First-principles data

With r2SCAN molecular dynamics, we obtain for one impact of a neutral 5 eV Cl atom on dimerized Si(100) (2×1) with a single Br chemisorbed on every dimer atom (at normal incidence onto a 0 K slab, aimed 0.1 Å from the highest Si, flight line 0.77 Å from Br (height 2.1 Å above the top) and 0.10 Å from Si (at the top)) (remark: not checked against measurements; one trajectory, not a mean) an outgoing kinetic energy of the scattered chlorine projectile of 1.24 eV, an energy ratio E_1/E_0 of the scattered Cl projectile of 24.7 %, an angle between the outgoing direction of the reflected Cl and the surface normal of 86 degrees and a deflection angle of the reflected Cl from its incoming direction of 94 degrees.